LDA predicts that Fe$_{5}$Ni$_{6}$Si (space group #12) has a density of states within about 0.4 eV of the Fermi level of 0.791 states/eV per atom, a spin polarisation near the Fermi level of -40.76 % and a largest spin moment on one atom of 2.592 μB.